DFT results

DFT-HSE06 gives a Nb(Y) center in YAG (YAG) [Ia-3d, cubic] a r_min(Nb–O), charge state q = -1 of 2.33 Å and an off-center displacement of Nb (charge state -1) of 0.00 Å.

DFT-HSE06 predicts that a Nb(Mg) center in magnesium aluminate spinel has a r_min(Nb–O), charge state q = 0 of 2.00 Å, an off-center displacement of Nb (charge state 0) of 0.30 Å, a r_min(Nb–O), charge state q = -2 of 1.99 Å and an off-center displacement of Nb (charge state -2) of 0.43 Å.